crystal, system, method, Hirshfeld atomic charge of Zr [e], Hirshfeld net atomic charge on each chlorine [e], Hirshfeld charge on each OH ligand [e], Hirshfeld spin density on Zr, Hirshfeld Nα − Nβ for each Cl atom, integrated spin density per hydroxyl ligand (Hirshfeld partitioning)
gaseous ZrCl2(OH)2⁺, "doublet, cation of: dichlorodihydroxozirconium", ωB97X-D3(BJ), 1.01, 0.08, -0.09, 0.00, 0.50, 0.00